First-principles data

Crystal  Space group  System  Functional  Remark  Energy of formation [eV per atom]  measured
ZnNbPt2  P4/mmm, no. 123  -  r2SCAN-L  -  -0.6  -
TaTi3S4Se4  P3m1, no. 156  -  LDA  doubtful: it includes the strain energy of another functional's geometry  -1.1  -
Y4RuZn3  P4/mmm, no. 123  -  HSE06  -  -0.4  -
Ni2In-type calcium dihydride  -  P63/mmc before relaxation  r2SCAN  -  -0.6  CaH2 (Pnma): formation enthalpy = -181.5 kJ/mol (single crystal, 298 K)
Mg7BeSe8  P3m1, no. 156  -  r2SCAN  -  -1.4  -
TlCaRhI6  P312, no. 149  -  PBEsol  -  -0.9  -
Pt4Ag3  I4/mmm, no. 139  -  r2SCAN+SOC  doubtful: it includes the strain energy of another functional's geometry  0.0  -
MoTa4NbC6  P3m1, no. 156  -  PET-MAD-S 1.6 (machine-learned potential)  -  -0.6  -
Nb4AlSiN2  P-6m2, no. 187  -  PET-MAD-S 1.6 (machine-learned potential)  -  -0.8  -
In5AlN6  P3m1, no. 156  -  HSE06  -  -0.1  -
Se2PtS6  C2/m, no. 12  -  HSE06+D3(BJ)  -  0.0  -
Mg6AlSn  P4/mmm, no. 123  -  PBEsol  -  -0.1  -
BaY2O4 (barium yttrium oxide)  Cmcm, no. 63  -  HSE06  -  -3.4  -
VTe2 (vanadium(IV) telluride)  P-3m1, no. 164  -  HSE06  doubtful: it includes the strain energy of another functional's geometry  -0.5  -
Pd3HfSe5  R3, no. 146  -  HSE06  -  -0.5  -
VW2C2N  Amm2  -  LAK  doubtful: it includes the strain energy of another functional's geometry  -0.4  -